DFT results

We ran vdW-DF2 on InB<sub>4</sub>NAs<sub>4</sub> (R3m) (-1.2% biaxial strain in the (10-10) plane) (remark: doubtful: the gap is so narrow that the bands may be crossed or inverted) and found that its computed band gap is 0.1 eV.
We ran HISS on YZrZn<sub>2</sub> (Fm-3m) and found that its bulk modulus is 86 GPa.